First-principles data

SrCaMgAsP (Cmc21) by r²SCAN+rVV10 shifted to the HSE06 gap -> theoretical absorption edge offset above E_g 0.61 eV, E_onset (direct absorption, α = 10/μm) 2.86 eV, direct-transition absorption coefficient α(589 nm) 0.84 per μm, ideal solar conversion efficiency of a 0.5 micron thick PV cell without phonon-assisted absorption 14.4 %